Calculated properties

At the DFT-HSE06 level, Si on Hf's site near the interface of HfO2/SiO2 on Si(001) (d = 0.1 Å into a-SiO₂ from the second SiO₂–HfO₂ interface (#3), 7 O nearest neighbours) (remark: one site in one model) shows a total spin moment in charge state 0 of 0.00 μ_B, a nearest-neighbor distance of the Si atom, to O, charge state 0 of 1.696 angstrom and an IAO charge of the Si atom, charge state 0 of 1.71 e.
According to DFT-HSE06, interstitial H near the interface of Al2O3 on In-terminated InAs(001) (2.1 Å into the InAs from interface 2, the lower cation-terminated (001) face of InAs against Al2O3, bonded to 1 As at charge +1, bonded to 1 In at charge -1) (remark: one site in one model; a charge may be bound only by the small cell) has a total spin moment in charge state 0 of 1 μ_B, a nearest-neighbor distance of the H atom, to As, charge state 0 of 1.631 angstrom, an IAO charge of the H atom, charge state 0 of -0.02 e and a highest Hirshfeld atomic spin density, on In, q = 0 of 0.23 μ_B.
At the DFT-HSE06 level, an N dangling-bond defect (two N–Ga back bonds, one N–Al) after F addition, in the interfacial region of Al₂O₃ on Al₀.₂₅Ga₀.₇₅N(0001) (1.3 Å into the Al₀.₂₅Ga₀.₇₅N from its (0001̄) nitrogen-face interface with Al₂O₃ (interface 2)) (remark: one site in one model; the passivant doesn't stay bonded at the defect; the defect moves or rebonds away from this site) shows a total spin moment in charge state -2 of 0.00 μ_B, a nearest-neighbor distance of the F atom, to Al, charge state -2 of 1.890 angstrom and an IAO charge of the F atom, charge state -2 of -0.50 e.
At the HSE06+D3(BJ) level, an O vacancy near the interface of amorphous Al₂O₃ on monolayer MoS₂ (interface 2, depth 2.8 Å into a-Al₂O₃, 3 aluminum neighbors) (remark: one site in one model) shows a total spin moment in charge state 0 of 0.00 μ_B and a minimum aluminum–aluminum separation across the vacancy in the 0 charge state of 3.10 angstrom.
According to DFT-HSE06, interstitial C near the interface of SiO2 on the polar faces of 4H-SiC (model 3) (0.6 Å into the amorphous SiO2 from interface 2, the C face, (000-1), of 4H-SiC against SiO2, bonded to 1 C + 1 O at charge +2, bonded to 1 C + 1 H + 1 O + 1 Si at charge -2) (remark: one site in one model; a charge may be bound only by the small cell) has a total spin moment in charge state -1 of 1 μ_B, a nearest-neighbor distance of the C atom, to O, charge state -1 of 1.273 angstrom, an IAO charge of the C atom, charge state -1 of -0.14 e and a highest Hirshfeld atomic spin density, on C, q = -1 of 0.25 μ_B.
According to DFT-HSE06, interstitial H near the interface of SiO2 on relaxed Si0.25Ge0.75(001) (0.6-Å depth in Si₀.₂₅Ge₀.₇₅ relative to interface 2, 2 Si first neighbours at q = +1 versus 1 at q = -1) (remark: one site in one model; its rebonding leaves an atom further out short of a bond) has a total spin moment in charge state 0 of 1 μ_B, a nearest-neighbor distance of the H atom, to Si, charge state 0 of 1.500 angstrom, an IAO charge of the H atom, charge state 0 of -0.14 e and a highest Hirshfeld atomic spin density, on Ge, q = 0 of 0.47 μ_B.
According to DFT-HSE06, In on As's site near the interface of HfO2 on In-terminated InAs(001) (8.2 Å into the InAs from interface 1, the upper cation-terminated (001) face of InAs against HfO2, at a site bonded to 4 In) (remark: one site in one model) has a total spin moment in charge state 0 of 0.00 μ_B, a distance from the In atom to its nearest bonded neighbour, In, charge state 0 of 2.701 angstrom and an IAO charge of the In atom, charge state 0 of -0.14 e.
According to DFT-HSE06, CH_S in free-standing monolayer 1T-ZrS₂ (remark: such sites, shapes and spins missed their lab check) has a total spin magnetisation (q = +2) of 1 μ_B, a total spin magnetisation (q = +1) of 0.0 μ_B, a total spin magnetisation (q = 0) of 1 μ_B and a total spin magnetisation (q = -1) of 0.0 μ_B.
According to DFT-HSE06, an O vacancy near the interface of Al2O3 on Ge(001) (0.6 Å into the amorphous Al2O3 from interface 2, the lower (001) face of Ge against Al2O3, at a site bonded to 1 Al + 2 Ge) (remark: one site in one model) has a total spin moment in charge state -2 of 0.00 μ_B and a shortest Ge-Al internuclear distance across the vacancy with the defect in charge state -2 of 3.40 angstrom.
According to DFT-HSE06, an N vacancy near the interface of Al2SiO5 on GaN(0001) (3.5 Å into the GaN from interface 2, the N face, (000-1), of GaN against Al2SiO5, at a site bonded to 4 Ga) (remark: one site in one model) has a total spin moment in charge state 0 of 1 μ_B, a minimum gallium–gallium separation across the vacancy in the 0 charge state of 2.93 angstrom and a highest Hirshfeld atomic spin density, on Ga, q = 0 of 0.16 μ_B.
At the DFT-HSE06 level, a vacant Si site near the boundary between Si₂N₂O and a Si(001) substrate (depth 2.1 Å in Si (interface 2), site coordinated by 4 Si) (remark: one site in one model) shows a total spin moment in charge state -1 of 1 μ_B, a minimum silicon–silicon separation across the vacancy in the -1 charge state of 2.50 angstrom and a highest Hirshfeld atomic spin density, on Si, q = -1 of 0.34 μ_B.
At the DFT-HSE06 level, vacant O site near the boundary between non-crystalline La₂O₃ and non-crystalline SiO₂ (interface 1, depth 3.3 Å into a-SiO₂, 2 silicon neighbors) (remark: one site in one model) shows a total spin moment in charge state -2 of 0.00 μ_B and a minimum silicon–silicon separation across the vacancy in the -2 charge state of 2.48 angstrom.
At the DFT-HSE06 level, interstitial In near the a-Al₂O₃/a-InGa₃Zn₂O₈ interface (2.8 Å into the amorphous InGa3Zn2O8 from interface 1, bonded to 6 O at charge +3, bonded to 1 Ga + 3 O at charge +1) (remark: one site in one model) shows a total spin moment in charge state +1 of 0.00 μ_B, a nearest-neighbor distance of the In atom, to O, charge state +1 of 2.218 angstrom and an IAO charge of the In atom, charge state +1 of 0.64 e.
At the r2SCAN+rVV10 level, the system of one Ne atom and an unsupported 1H-WSe₂ monolayer with one vacant Se site in its upper face (at the physisorption minimum on the top side) shows a total m_spin of 0.00 μ_B.
According to DFT-HSE06, a near-interface oxygen vacancy in the Al₂O₃/In-terminated InP(001) stack (0.1 Å into the amorphous Al2O3 from interface 1, the upper cation-terminated (001) face of InP against Al2O3, at a site bonded to 1 Al + 2 In) (remark: one site in one model) has a total spin moment in charge state +2 of 0.00 μ_B and a shortest Al-In internuclear distance across the vacancy with the defect in charge state +2 of 4.02 angstrom.
At the DFT-HSE06 level, S-substitutional Ta in freestanding ML 2H-MoS₂ (remark: the spin is unsure; such sites, shapes and spins missed their lab check) shows a total spin magnetisation (q = -1) of 2 μ_B.
At the DFT-HSE06 level, a vacant N site near the interface of SiO₂ on both polar faces of GaN (3.2 Å into GaN from interface 2, N-face GaN (0001̄) / SiO₂, 4-fold Ga coordination) (remark: one site in one model) shows a total spin moment in charge state -1 of 0.00 μ_B and a minimum gallium–gallium separation across the vacancy in the -1 charge state of 2.72 angstrom.
According to DFT-HSE06, a Ge dangling bond (backed by three Ge) with added OH near the interface of HfO2 on Ge(001) (0.6 Å into the Ge from interface 2, the lower (001) face of Ge against HfO2) (remark: one site in one model; the passivant also bonds to other atoms; its depth differs with its charge) has a total spin moment in charge state 0 of 0.00 μ_B.
At the DFT-HSE06 level, In on Si's site with added H near the interface of pseudomorphic Si0.75Ge0.25 on Si(001) (3.4 Å into the Si0.75Ge0.25 from interface 1) (remark: one site in one model) shows a total spin moment in charge state 0 of 0.00 μ_B.
At the DFT-HSE06 level, a Si vacancy with added H near the interface of Si3N4 on Si(001) (3.8 Å into the Si from interface 1) (remark: one site in one model; the passivant doesn't stay bonded at the defect) shows a total spin moment in charge state +1 of 0.00 μ_B, a nearest-neighbor distance of the H atom, to Si, charge state +1 of 1.485 angstrom and an IAO charge of the H atom, charge state +1 of -0.15 e.
At the DFT-HSE06 level, the P_Se + P_Se defect pair, side by side in one Se plane, in free-standing 1L 2H-WSe₂ (remark: may be a broken-symmetry spin state; such sites, shapes and spins missed their lab check) shows a total spin magnetisation (q = 0) of 0.0 μ_B.
At the DFT-HSE06 level, gallium vacancy near the heterointerface of pseudomorphic Al₀.₅Ga₀.₅N grown on GaN(0001) (3.6 Å into GaN from interface 1, Ga-face GaN (0001) / Al₀.₅Ga₀.₅N, 4-fold N coordination) (remark: one site in one model) shows a total spin moment in charge state -1 of 2 μ_B, a minimum nitrogen–nitrogen separation across the vacancy in the -1 charge state of 3.42 angstrom and a highest Hirshfeld atomic spin density, on N, q = -1 of 0.74 μ_B.
At the HSE06+D3(BJ) level, an O vacancy near the interface of amorphous HfO₂ on monolayer MoS₂ (interface 2, depth 6.1 Å into a-HfO₂, 3 hafnium neighbors) (remark: one site in one model) shows a total spin moment in charge state +2 of 0.00 μ_B and a minimum hafnium–hafnium separation across the vacancy in the +2 charge state of 3.85 angstrom.
According to DFT-HSE06, a vacant Si site near the boundary between HfO₂ and a Si(001) substrate (4.6 Å into the Si from interface 2, the lower (001) face of Si against HfO2, at a site bonded to 4 Si) (remark: one site in one model; the defect moves or rebonds away from this site) has a total spin moment in charge state -1 of 1 μ_B, a minimum silicon–silicon separation across the vacancy in the -1 charge state of 2.39 angstrom and a highest Hirshfeld atomic spin density, on Si, q = -1 of 0.41 μ_B.
According to DFT-HSE06, Zn on Al's site near the interface of amorphous Al2O3 on amorphous In3GaZn2O8 (5.2 Å into the amorphous Al2O3 from interface 1, at a site bonded to 5 O) (remark: one site in one model) has a total spin moment in charge state -1 of 0.00 μ_B, a nearest-neighbor distance of the Zn atom, to O, charge state -1 of 1.836 angstrom and an IAO charge of the Zn atom, charge state -1 of 1.56 e.
According to DFT-HSE06, In vacancy with 3 added H atoms near the amorphous HfO₂/amorphous In₂O₃ interface (in the amorphous In₂O₃, 3.0 Å away from interface 1) (remark: one site in one model) has a total spin moment in charge state +4 of 0.00 μ_B.
At the DFT-HSE06 level, the V_Ga-H complex near the interface of Al₂O₃ on GaN(0001) (0.8 Å into the GaN from its (0001) gallium-face interface with Al₂O₃ (interface 1)) (remark: one site in one model) shows a total spin moment in charge state +2 of 2 μ_B, a nearest-neighbor distance of the H atom, to N, charge state +2 of 1.021 angstrom, an IAO charge of the H atom, charge state +2 of 0.32 e and a highest Hirshfeld atomic spin density, on N, q = +2 of 0.93 μ_B.
At the DFT-HSE06 level, interstitial O near the a-ZrO₂/a-SiO₂ interface (depth of 0.8 Å in amorphous ZrO₂ from interface 1, 2 O neighbor(s) in charge state +2, 3 Zr neighbor(s) in charge state -2) (remark: one site in one model; its depth differs with its charge) shows a total spin moment in charge state +1 of 1 μ_B, a distance from the O atom to its nearest bonded neighbour, O, charge state +1 of 1.309 angstrom, an IAO charge of the O atom, charge state +1 of -0.09 e and a highest Hirshfeld atomic spin density, on O, q = +1 of 0.65 μ_B.
According to DFT-HSE06, an O vacancy with added S near the interface of amorphous HfO2 on amorphous SiO2 (0.3 Å into the amorphous HfO2 from interface 1) (remark: one site in one model) has a total spin moment in charge state 0 of 0.00 μ_B, a nearest-neighbor distance of the S atom, to Si, charge state 0 of 2.061 angstrom and an IAO charge of the S atom, charge state 0 of -0.53 e.
According to HSE06-D3(BJ) on r2SCAN+rVV10 geometries, single O₂ molecule + free-standing monolayer h-BN with a 4-atom pore (an N and its three first neighbours missing) and 6 rim atoms each terminated by one H (at its physisorption site) has a total m_spin of 2 μ_B and a calculated HOMO–LUMO gap at the Γ point in a periodic sheet of 74 atoms of 2.55 eV.
At the DFT-HSE06 level, Al on the Ga sublattice near the interface of an Al₀.₂₅Ga₀.₇₅N film pseudomorphic to GaN(0001) (6.2 Å into GaN from interface 1, Ga-face GaN (0001) / Al₀.₂₅Ga₀.₇₅N, 4-fold N coordination) (remark: one site in one model) shows a total spin moment in charge state 0 of 0.00 μ_B, a nearest-neighbor distance of the Al atom, to N, charge state 0 of 1.895 angstrom and an IAO charge of the Al atom, charge state 0 of 1.08 e.
At the DFT-HSE06 level, Al on S's site in free-standing monolayer 1T-HfS2 (remark: a carrier spreads over the cell; such sites, shapes and spins missed their lab check) shows a total spin magnetisation (q = 0) of 1 μ_B, a nearest-neighbor distance of the Al atom (to S) in the 0 charge state of 2.51 angstrom, a vertical height of Al above the outermost atomic layer of the monolayer, charge state 0 of 0.91 angstrom and a q_Bader(Al), charge state 0 of 0.53 e.